Simulation summary

Task: estimate the DFT (r2SCAN) result for Hf$_2$TiAl$_3$ (space group P6$_3$/mmc).
Answer: average QTAIM atomic volume of Hf 18.4 Å3, average QTAIM atomic volume of Ti 13.2 Å3 and average QTAIM atomic volume of Al 19.2 Å3

Q: What does DFT (r2SCAN) give for TaPd$_6$Cu (space group P4/mmm)?
A: The Ta 5d orbital occupancy per atom is 3.6, the centre of gravity of the occupied Ta 5d states with respect to the Fermi energy is -3.35 eV, the Pd 4d orbital occupancy per atom is 9.3, the centre of gravity of the occupied Pd 4d states with respect to the Fermi energy is -2.95 eV, the Cu 3d orbital occupancy per atom is 9.8 and the centre of gravity of the occupied Cu 3d states with respect to the Fermi energy is -1.94 eV.